Simulation summary

Experiment gives ReF4 (phase not stated) a density of 7.49 g/cm³.
Q: What does r²SCAN+rVV10 give for rhenium tetrafluoride (space group No. 64)?
A: The volumetric mass density is 7.03 g/cm3 and the E_coh is 4.48 eV/atom.

Task: estimate the r²SCAN+rVV10 result for Ta4TeBr (space group No. 99).
Answer: volumetric mass density 12.21 g/cm3, energy above the convex hull of competing phases 203 meV atom⁻¹, E_coh 6.39 eV/atom and DOS(E_F) 0.42 per eV per atom

Task: estimate the r²SCAN+U result for Ra2FePdO6 (space group No. 12).
Answer: volumetric mass density 7.73 g/cm3 and energy above the convex hull of competing phases 29 meV atom⁻¹

Q: What does r²SCAN+U give for Ag2FeO4 (space group Pnma)?
A: The volumetric mass density is 6.28 g/cm3, the energy above the convex hull of competing phases is 196 meV atom⁻¹ and the DOS(E_F) is 0.30 per eV per atom.

Q: What does r²SCAN give for Ca2OsSi2 (space group No. 71)?
A: The volumetric mass density is 5.42 g/cm3, the energy above the convex hull of competing phases is 68 meV atom⁻¹, the E_coh is 4.84 eV/atom and the DOS(E_F) is 0.61 per eV per atom.

Q: What does r²SCAN+rVV10 give for Pd2I5Br (space group Cc)?
A: The volumetric mass density is 6.08 g/cm3, the energy above the convex hull of competing phases is 18 meV atom⁻¹ and the E_coh is 2.43 eV/atom.

Q: What does r²SCAN give for ScSnB2 (space group No. 156)?
A: The volumetric mass density is 5.38 g/cm3, the energy above the convex hull of competing phases is 138 meV atom⁻¹, the E_coh is 5.46 eV/atom and the DOS(E_F) is 0.33 per eV per atom.

Q: What does r²SCAN give for Cs2AuRhO4 (space group Amm2)?
A: The volumetric mass density is 5.32 g/cm3 and the E_coh is 3.67 eV/atom.

Q: What does r²SCAN give for Ra2YInO5 (space group No. 46)?
A: The volumetric mass density is 7.27 g/cm3, the energy above the convex hull of competing phases is -5 meV atom⁻¹ and the E_coh is 5.41 eV/atom.

In the lab, Li2B4O7 (tetragonal (4mm), I41cd) shows a density of 2.439 g/cm³ (single crystal).
Task: estimate the r²SCAN result for dilithium tetraborate (space group No. 31).
Answer: volumetric mass density 2.69 g/cm3, energy above the convex hull of competing phases 78 meV atom⁻¹ and E_coh 6.19 eV/atom

Q: What does r²SCAN+rVV10 give for thallium bismuth selenide (space group No. 166)?
A: The volumetric mass density is 8.03 g/cm3 and the energy above the convex hull of competing phases is -63 meV atom⁻¹.

In experiments on LiCa4B3N6 (Im-3m), the density is 2.615 g/cm³ (cubic, X-ray density).
Task: estimate the GGA-PBE result for LiCa4B3N6 (space group No. 229).
Answer: volumetric mass density 2.60 g/cm3, energy above the convex hull of competing phases -33 meV atom⁻¹ and E_coh 5.41 eV/atom